Calculated properties

wurtzite CdO [P63mc] was studied in LDA, where its shear modulus (Hill average) equals 14.71 GPa, its Young's modulus (Hill average) equals 42.17 GPa, its elastic constant C11 equals 157.1 GPa, its elastic constant C12 equals 124.5 GPa, its elastic constant C13 equals 104.8 GPa and its elastic constant C33 equals 95.46 GPa.